formula & space group & functional & density [g/cm³] & observed \\
\hline
In$_{2}$CuPtLa & P4/nmm, no. 129 & DFT (r2SCAN) & 9.36 & - \\
Nb2NiS5 & Cmcm & r²SCAN+rVV10 & 4.27 & - \\
TaMgCaN$_{3}$ & P2$_{1}$/m, no. 11 & DFT (r2SCAN) & 6.70 & - \\
Y3Co2 & Pnnm & DFT (r2SCAN) & 5.50 & density = 5.58 g/cm³ (single crystal, X-ray density, X-ray diffraction) \\
AgMgBa$_{2}$ & Cmcm, no. 63 & DFT (r2SCAN) & 4.59 & - \\
Ba2LaBiO6 & Pn-3 & DFT (r2SCAN) & 6.96 & - \\
AlCu$_{3}$Y$_{2}$Ge$_{4}$ & P$\bar{4}$m2, no. 115 & DFT (r2SCAN) & 6.59 & - \\
Cr$_{2}$NiCuO$_{8}$ & C2/m, no. 12 & r²SCAN+U & 4.20 & - \\